First-principles data

1. CuInP2S6 (monolayer, structure type CuInP2S6), at +4% biaxial strain, in a form with the mobile ion in the middle plane, moved towards the other metal, on the polar form's lattice: GGA-PBEsol (remark: not checked against measurements) energy relative to the polar form 214.65 meV per 10-atom cell